Simulation summary

1. amorphous SiO2 with 4.1 OH per nm², MoO2Cl2 adsorbed on a full inhibitor layer of benzotriazole (bound by benzotriazole + OH* → C6H4N3* + H2O; 2.1 per nm²), less one molecule per cell,, 1.45 nm² cell: rev-vdW-DF2//r2SCAN+rVV10 (remark: not checked against measurements; a better pose may have been missed; one patch of a glass that a learned potential made; the reference layer relaxed to a lower form; the slab has a lower form) molecular adsorption energy (negative if bound) -0.60 eV
2. a-Si3N4 with 4.3 NH2/nm² and 4.3 NH/nm², RuO4 adsorbed on a full inhibitor layer of benzotriazole (bound by benzotriazole + NH2* → C6H4N3* + NH3; 3.4 per nm²), less one molecule per cell,, slab cell with a surface area of 1.16 nm²: rev-vdW-DF2//r2SCAN+rVV10 (remark: not checked against measurements; one patch of a glass that a learned potential made; the slab has a lower form) molecular adsorption energy (negative if bound) -0.57 eV